HSE06 on r²SCAN geometries run on amorphous In-Zn oxide (In:Zn = 1:5), Zn atom (bonded to 4 O; 3.52 Å from the defect) at an O vacancy holding two H (charge 0; as two H on metals; the missing O was bonded to 4 Zn; nearest metals Zn at 1.9 Å, Zn at 1.9 Å, Zn at 2.3 Å, Zn at 2.4 Å and Zn at 3.1 Å) (remark: such values missed their lab check; a learned potential made the glass; the sign means little, as η is near 1) finished: ⁶⁷Zn quadrupole coupling C_Q (eQV_zz/h) = 14.5 MHz
LAK on r²SCAN geometries run on amorphous In-Zn oxide (In:Zn = 1:2), Zn atom (bonded to 4 O; 2.43 Å from the defect) at interstitial H (charge -1; as a hydroxyl; nearest metals Zn at 2.3 Å, Zn at 2.4 Å, In at 2.8 Å, Zn at 3.0 Å and In at 3.0 Å) (remark: such values missed their lab check; a learned potential made the glass; it may ionize in a larger cell; metals trap two of the electrons, and in HSE06 such forms are almost never as stable as charge +1) finished: ⁶⁷Zn quadrupole coupling C_Q (eQV_zz/h) = 19.3 MHz
HSE06 on r²SCAN geometries run on amorphous gallium zinc oxide with an atomic Ga:Zn ratio of 1:2, Zn atom (bonded to 4 O; 3.74 Å from the defect) at an O vacancy holding one H (charge +1; as H on metal; the missing O was bonded to 2 Ga and 1 Zn; nearest metals Zn at 1.9 Å, Ga at 2.0 Å, Ga at 2.4 Å, Zn at 3.2 Å and Ga at 3.3 Å) (remark: such values missed their lab check; a learned potential made the glass) finished: ⁶⁷Zn quadrupole coupling C_Q (eQV_zz/h) = 31.8 MHz
r2SCAN run on amorphous Ga-Zn oxide (Ga:Zn = 1:5), Zn atom (neighbours O at 1.93, 1.94 and 1.95 Å; H at 1.68 Å; nearest metal Ga at 2.82 Å; 1.68 Å from the defect) at an O vacancy with one H 2.1 Å away (charge -1; as H on metal; the missing O was bonded to 1 Ga and 2 Zn; the metals nearest to the vacant site are Ga at 1.4 Å, Zn at 1.7 Å, Zn at 1.7 Å, Zn at 2.9 Å and Ga at 3.2 Å) (remark: such values missed their lab check; a learned potential made the glass; metals trap two of the electrons, and in HSE06 such forms are almost never as stable as charge +1) finished: ⁶⁷Zn quadrupole coupling C_Q (eQV_zz/h) = 10.8 MHz, quadrupole asymmetry parameter η = 0.68
LAK on r²SCAN geometries run on amorphous indium zinc oxide with an atomic In:Zn ratio of 1:3, Zn atom (bonded to 4 O; 4.00 Å from the defect) at interstitial H (charge -1; as H on metal; nearest metals Zn at 1.6 Å, Zn at 2.4 Å, Zn at 2.4 Å, Zn at 2.7 Å and Zn at 3.2 Å) (remark: such values missed their lab check; a learned potential made the glass; usually not the lowest form at this charge; includes a lasting rearrangement of the glass; the sign means little, as η is near 1) finished: ⁶⁷Zn quadrupole coupling C_Q (eQV_zz/h) = 12.1 MHz
LAK on r²SCAN geometries run on amorphous gallium zinc oxide with an atomic Ga:Zn ratio of 1:1, Zn atom (bonded to 4 O at 1.88 to 2.07 Å), defect-free, melt-quenched sample 7 (remark: such values missed their lab check; a learned potential made the glass; the sign means little, as η is near 1) finished: ⁶⁷Zn quadrupole coupling C_Q (eQV_zz/h) = 28.1 MHz